Calculated properties

[r2SCAN+rVV10] tetragonal CaAg2SiTe4 (space group I-42m): density = 5.10 g cm⁻³
[r2SCAN+rVV10] GaSnBi (space group I4mm): density = 8.68 g cm⁻³
[r2SCAN+rVV10] OsCl4 (space group Cmmm) (remark: elastically unstable): density = 4.74 g cm⁻³; vs lab value: OsCl4 (phase not stated): density = 4.38 g/cm³ (293 K)
[r2SCAN meta-GGA] orthorhombic yttrium zirconium sulfide Y2Zr2S7 (space group Imm2) (remark: elastically unstable): density = 4.44 g cm⁻³
[r2SCAN meta-GGA] hexagonal K2Ag intermetallic (space group P6/mmm): density = 2.72 g cm⁻³
[r2SCAN meta-GGA] Sr2Cu2US5 (space group C2/m): density = 5.34 g cm⁻³
[r2SCAN+U] rhombohedral barium indium molybdenum oxide Ba2InMoO6 (space group R-3m): density = 6.48 g cm⁻³
[r2SCAN+U] tetragonal iron titanium niobium oxide FeTiNbO6 (space group P42nm): density = 4.95 g cm⁻³
[r2SCAN meta-GGA] Ag2SeF6 (space group C2/m): density = 5.17 g cm⁻³
[r2SCAN+rVV10] orthorhombic NH4CdPO4·H2O (space group Pnma): density = 3.19 g cm⁻³; vs lab value: NH4CdPO4(H2O) (orthorhombic): density = 3.11 g/cm³
[r2SCAN meta-GGA] DyCuAs2 (space group P4/nmm): density = 8.41 g cm⁻³
[r2SCAN meta-GGA] hexagonal ytterbium boride YbB2 (space group P6/mmm): density = 9.32 g cm⁻³; vs lab value: density = 9.47 g/cm³ (hexagonal, theoretical (X-ray) density)
[r2SCAN meta-GGA] hexagonal Y2Au3Zn6 intermetallic (space group P-62m): density = 9.36 g cm⁻³
[r2SCAN meta-GGA] Sc2Pt4Al3 (space group Cmce) (remark: elastically unstable): density = 10.6 g cm⁻³
[r2SCAN meta-GGA] orthorhombic InGaSn intermetallic (space group Fmmm) (remark: elastically unstable): density = 6.95 g cm⁻³
[r2SCAN meta-GGA] Sr2MnPt4Sn3 (space group P-4m2): density = 10 g cm⁻³
[r2SCAN meta-GGA] L10 NiPd (space group P4/mmm): density = 10.6 g cm⁻³
[r2SCAN meta-GGA] rhombohedral Ba2Ca(BO3)2 (space group R-3m): density = 4.72 g cm⁻³
[r2SCAN+U] monoclinic bismuth zinc nickel oxide Bi2ZnNiO6 (space group P21/c): density = 8.91 g cm⁻³
[r2SCAN+U] trigonal MnIn(BF4)2 (space group P-3m1): density = 2.97 g cm⁻³
[r2SCAN meta-GGA] monoclinic Bi2(SO4)3 (space group P21/c): density = 4.58 g cm⁻³; vs lab value: Bi2(SO4)3 (phase not stated): density = 5.08 g/cm³
[r2SCAN meta-GGA] cubic Cu3PO4 (space group P-43m): density = 5.31 g cm⁻³
[r2SCAN meta-GGA] orthorhombic Ba2Au3In intermetallic (space group Fmmm): density = 9.09 g cm⁻³
[r2SCAN meta-GGA] tetragonal FeNi2Pd9 intermetallic (space group P4/mmm): density = 11.1 g cm⁻³